Simulation summary

monoclinic HfO₂ (P2₁/c), Y-for-Hf substitution, charge +1, spin 1, about C1 symmetry, nucleus: O with 2 Hf at 2.14 to 2.17 Å and 1 Y at 2.36 Å, with the most spin by r2SCAN on HSE06 geometries (remark: a lower, rearranged state exists) => quadrupole coupling eQVzz/h of ¹⁷O -12.1 MHz, net spin on the atom (in its Voronoi cell) 0.683 electrons
quartz (SiO₂) (P3₂21), As-for-Si substitution adjacent to a H interstitial defect, charge +1, spin 1/2, about C1 symmetry, nucleus: O with 1 Si at 1.66 Å and 1 As at 1.71 Å, 1.71 Å from the atom with the most spin by r2SCAN on HSE06 geometries (remark: this charge is never the stable one) => quadrupole coupling eQVzz/h of ¹⁷O -7.79 MHz, net spin on the atom (in its Voronoi cell) 0.106 electrons
wurtzite ZnO (P6₃mc), Mn-for-Zn substitution, charge +1, spin 2, about Cs symmetry, nucleus: O with 1 Mn at 1.89 Å and 3 Zn at 2.00 to 2.06 Å, 1.89 Å from the atom with the most spin, mean of 2 alike by r2SCAN on HSE06 geometries => quadrupole coupling eQVzz/h of ¹⁷O -1.79 MHz, net spin on the atom (in its Voronoi cell) 0.060 electrons
α-Al₂O₃ (R3̄c), Ge-for-Al substitution adjacent to an Al-site vacancy, charge +1, spin 3/2, about C3 symmetry, nucleus: O with 4 Al at 1.84 to 2.02 Å, 2.74 Å from the atom with the most spin, mean of 3 alike by r2SCAN on HSE06 geometries (remark: a state with opposed spins is lower; the ground state is unsure) => quadrupole coupling eQVzz/h of ¹⁷O 1.68 MHz, net spin on the atom (in its Voronoi cell) 0.025 electrons
HfZrO4 (Pc), Mg on Hf's site, polar orthorhombic phase, Hf and Zr in alternate (001) planes, charge -1, spin 1/2, about C1 symmetry, nucleus: O with 2 Zr at 2.05 to 2.14 Å and 1 Hf at 2.14 Å, 2.79 Å from the atom with the most spin by r2SCAN on HSE06 geometries => quadrupole coupling eQVzz/h of ¹⁷O 2.08 MHz, net spin on the atom (in its Voronoi cell) 0.024 electrons
tetragonal SrTiO₃ (I4/mcm), Ti-site vacancy, charge -3, spin 1/2, about C1 symmetry, nucleus: O with 2 Ti at 1.97 to 2.07 Å and 3 Sr at 2.70 to 2.80 Å, 2.33 Å from the atom with the most spin by r2SCAN on HSE06 geometries (remark: this charge is never the stable one; some of the distortion may be the host's own) => quadrupole coupling eQVzz/h of ¹⁷O -4.33 MHz, net spin on the atom (in its Voronoi cell) 0.290 electrons
monoclinic Ga₂O₃, Ga-site vacancy, charge +1, spin 1, on the Ga site with 4 O at a mean 1.84 Å, about C1 symmetry, nucleus: O with 2 Ga at 1.97 to 1.99 Å, with the most spin by r2SCAN on HSE06 geometries (remark: a lower, rearranged state exists; the state is in doubt) => quadrupole coupling eQVzz/h of ¹⁷O -14.1 MHz, net spin on the atom (in its Voronoi cell) 0.903 electrons
tetragonal GeO₂, F-for-O substitution adjacent to a Ge-site vacancy, charge -2, spin 1/2, about Cs symmetry, nucleus: O with 2 Ge at 1.77 to 1.78 Å, 2.79 Å from the atom with the most spin, mean of 2 alike by r2SCAN on HSE06 geometries (remark: the sign means little, as η is near 1) => quadrupole coupling eQVzz/h of ¹⁷O -6.50 MHz
Si2N2O (Cmc21), vacancy of O next to a vacancy of Si, charge 0, spin 1, about C1 symmetry, nucleus: O with 2 Si at 1.61 to 1.64 Å, 5.21 Å from the atom with the most spin by r2SCAN on HSE06 geometries (remark: the ground state is unsure) => quadrupole coupling eQVzz/h of ¹⁷O -5.09 MHz, net spin on the atom (in its Voronoi cell) 0.012 electrons
hafnon (HfSiO₄), Si-site vacancy, charge +1, spin 3/2, about Cs symmetry, nucleus: O with 1 O at 1.31 Å and 2 Hf at 2.21 to 2.84 Å, 6.54 Å from the atom with the most spin by PBEsol on HSE06 geometries (remark: this charge is never the stable one; a lower, rearranged state exists; the state is in doubt; the ground state is unsure; the sign means little, as η is near 1) => quadrupole coupling eQVzz/h of ¹⁷O -13.7 MHz
4H-SiC, O interstitial defect adjacent to an O interstitial defect, 4H polytype, charge +1, spin 1/2, about Cs symmetry, nucleus: O with 1 C at 1.39 Å and 2 Si at 1.70 to 1.71 Å, part of the defect, 1.39 Å from the atom with the most spin by r2SCAN on HSE06 geometries (remark: this charge is never the stable one) => quadrupole coupling eQVzz/h of ¹⁷O 9.28 MHz, net spin on the atom (in its Voronoi cell) 0.038 electrons
rutile TiO₂, O-site vacancy, charge 0, spin 1, about C1 symmetry, nucleus: O with 3 Ti at 1.88 to 1.98 Å, 5.8 Å from the atom with the most spin by DD-PBE0 on HSE06 geometries (remark: the sign means little, as η is near 1) => quadrupole coupling eQVzz/h of ¹⁷O 1.08 MHz